When NiAs-type molybdenum mononitride (No. 194) (+4.5% [11-20] uniaxial strain) is calculated with PET-OMat-S (machine-learned potential), the strain energy per atom is 22.45 meV/atom and the uniaxial stress (tension positive) is 15.28 GPa.
We ran PET-OMAD-S (machine-learned potential) on alpha-Ta5Si3 (I4/mcm) (-3% biaxial strain in the (110) plane, other dimensions held) and found that its strain energy per atom is 47.15 meV/atom and its average in-plane normal stress (+ tensile, − compressive) is -17.36 GPa.
When MoGeSi (No. 107) (-2.4% (110) biaxial strain) is calculated with MACE-MPA-0 (machine-learned potential), the strain energy per atom is 26.84 meV/atom and the average in-plane normal stress (+ tensile, − compressive) is -13.26 GPa.
When stannite Ag2ZnSnTe4 (-4.5% [001] uniaxial strain, lateral dimensions fixed) is calculated with DFT-PBE, the strain energy per atom is 11.45 meV/atom and the uniaxial stress (tension positive) is -2.486 GPa.
We ran PET-MAD-S 1.6 (machine-learned potential) on ordered Hf0.5Zr0.5N (No. 187) (-1.5% (11-20) biaxial strain) and found that its strain energy per atom is 9.364 meV/atom and its average in-plane normal stress (+ tensile, − compressive) is -8.655 GPa.
When In5AlN6 (No. 115) (+1.5% (001) biaxial strain) is calculated with PET-OMAD-S (machine-learned potential), the strain energy per atom is 2.804 meV/atom and the average in-plane normal stress (+ tensile, − compressive) is 1.981 GPa.
When B1 lead selenide (-2% [111] uniaxial strain) is calculated with GFN1-xTB (tight binding), the strain energy per atom is 1.578 meV/atom and the uniaxial stress (tension positive) is -0.927 GPa.
When Cd6S5Se (No. 156) ((10-10) biaxial strain, ε_∥ = +1.6%, ε_⊥ = 0) is calculated with optB88-vdW, the strain energy per atom is 4.849 meV/atom and the average in-plane normal stress (+ tensile, − compressive) is 1.767 GPa.
We ran PET-OMat-S (machine-learned potential) on Au2Cu2In3Sn (No. 25) (+1% (010) biaxial strain) and found that its strain energy per atom is 0.782 meV/atom and its average in-plane normal stress (+ tensile, − compressive) is 0.607 GPa.
When Ca3Pb (Pm-3m) (-1.6% uniaxial strain along [001]) is calculated with DFT-r2SCAN, the strain energy per atom is 1.546 meV/atom and the uniaxial stress (tension positive) is -0.972 GPa.
We ran DFT (LDA) on Co6ZnGeC2 (No. 123) (+0.8% (001) biaxial strain) and found that its strain energy per atom is 2.080 meV/atom and its average in-plane normal stress (+ tensile, − compressive) is 4.244 GPa.
We ran PET-OMAD-S (machine-learned potential) on CoNiSi2 (No. 4) (-3.6% [100] uniaxial strain, lateral dimensions fixed) and found that its strain energy per atom is 16.21 meV/atom and its uniaxial stress (tension positive) is -14.16 GPa.
When zinc-blende InP (F-43m) (-0.5% biaxial strain in the (001) plane) is calculated with GFN1-xTB (tight binding), the strain energy per atom is 0.316 meV/atom and the average in-plane normal stress (+ tensile, − compressive) is -0.394 GPa.
We ran DFT-PBE on ordered SnS1.5Se0.5 (No. 46) (-1% (001) biaxial strain) and found that its strain energy per atom is 1.517 meV/atom and its average in-plane normal stress (+ tensile, − compressive) is -0.827 GPa.
We ran PET-OMat-S (machine-learned potential) on KLaSn2O6 (No. 123) (+2.4% (001) biaxial strain) and found that its strain energy per atom is 13.22 meV/atom and its average in-plane normal stress (+ tensile, − compressive) is 6.094 GPa.
When Bi2Te (No. 164) (+0.75% (0001) biaxial strain) is calculated with PBE+D3, the strain energy per atom is 0.310 meV/atom and the average in-plane normal stress (+ tensile, − compressive) is 0.269 GPa.
We ran MACE-MPA-0 (machine-learned potential) on BaPbSn2S4 (No. 12) ((010) biaxial strain, ε_∥ = +1.5%, ε_⊥ = 0) and found that its strain energy per atom is 2.838 meV/atom and its average in-plane normal stress (+ tensile, − compressive) is 1.024 GPa.
When Ba2Zn3As2O2 (No. 139) (-1.5% (100) biaxial strain) is calculated with DFT-PBEsol, the strain energy per atom is 3.853 meV/atom and the average in-plane normal stress (+ tensile, − compressive) is -1.944 GPa.
We ran PET-OMAD-S+D3(BJ) (machine-learned potential) on Sc2GaAl3N6 (No. 8) (+2% (100) biaxial strain) and found that its strain energy per atom is 12.05 meV/atom and its average in-plane normal stress (+ tensile, − compressive) is 10.10 GPa.
We ran Stillinger-Weber (force field) on a freestanding sheet of WMoS2Se2 (+0.75% equibiaxial in-plane strain) and found that its strain energy per atom is 1.484 meV/atom and its average in-plane stress σ_2D (+ tensile, − compressive) is 1.045 N/m.
When Hf3NbO8 (No. 115) (+1% (001) biaxial strain) is calculated with DFT-r2SCAN (remark: doubtful: it includes the strain energy of another functional's geometry), the strain energy per atom is 9.992 meV/atom.
We ran Tersoff (force field) on ordered Ge0.75Si0.25 (No. 160) (-1.5% (0001) biaxial strain) and found that its strain energy per atom is 6.112 meV/atom and its average in-plane normal stress (+ tensile, − compressive) is -3.037 GPa.
When Zr4CN3 (Pm-3m) (+1.2% biaxial strain in the (001) plane) is calculated with PET-MAD-S 1.6 (machine-learned potential), the strain energy per atom is 5.678 meV/atom and the average in-plane normal stress (+ tensile, − compressive) is 5.951 GPa.
When SnGe2Si (Cm) (+3% uniaxial strain along [100]) is calculated with DFT-PBE, the strain energy per atom is 7.588 meV/atom and the uniaxial stress (tension positive) is 3.149 GPa.